At the PET-MAD-S 1.6 (machine-learned potential) level, Pt2GeSi (Pmn21) (remark: without LO-TO splitting) shows a highest phonon wavenumber at q = 0 (without LO–TO splitting) of 372 1/cm.
According to MACE-MPA-0 (machine-learned potential), TaVN2 (P-6m2) (remark: without LO-TO splitting) has a highest phonon wavenumber at q = 0 (without LO–TO splitting) of 457 1/cm.
According to PET-MAD-S 1.6 (machine-learned potential), Hg5SSe4 (R3m) (remark: without LO-TO splitting) has a highest phonon wavenumber at q = 0 (without LO–TO splitting) of 239 1/cm.
At the PET-OMat-S (machine-learned potential) level, CdPb₃S₄ (R-3m) (remark: without LO-TO splitting) shows a highest phonon wavenumber at q = 0 (without LO–TO splitting) of 236 1/cm.